[rev-vdW-DF2] Si5C4Sn in R3m, P = 1.5 GPa: unit-cell parameter a = 3.072 Å, c-axis lattice parameter = 48.43 Å, mass density = 3.867 g/cm³, average nearest-neighbor distance = 1.912 Å, shortest bond length from Sn to its first coordination sphere = 2.264 Å, distance from tin to the furthest atom in its first coordination sphere = 2.264 Å